Calculated properties

Within r²SCAN+rVV10, a C atom (in C5HCuF6O2; bonded to O and 2 C; one of 2 alike) of the adsorbed product of the step Si-H* + Cu(hfac)2 → Si-Cu(hfac)* + Hhfac on Si(100)-(2×1) with two H atoms per dimer, one at each end (θ = 0.85 nm⁻²) (remark: the product may have lower forms) is found to have an internuclear distance of the carbon-oxygen bond of 1.26 Å, a length of the shortest carbon–carbon bond of 1.39 Å, a length of the longest carbon–carbon bond of 1.54 Å and a vertical distance above the highest heavy atom of the adsorbate-free surface of 3.8 Å.
A C atom (in C5H4F3O2, which has no bond to the surface; bonded to O and 2 C; one of 2 alike) of reacted trifluoroacetylacetone (enol) (split into C5H4F3O2 (with no bond to the surface) and H (on N)) on β-Si3N4(0001) with 6.0 NH2 and 6.0 NH per nm² (coverage 0.67 per nm²) was studied in r²SCAN+rVV10 (remark: other products may be lower), where its internuclear distance of the carbon-oxygen bond equals 1.25 Å, its length of the shortest carbon–carbon bond equals 1.42 Å, its length of the longest carbon–carbon bond equals 1.51 Å and its vertical distance above the highest heavy atom of the adsorbate-free surface equals 3.0 Å.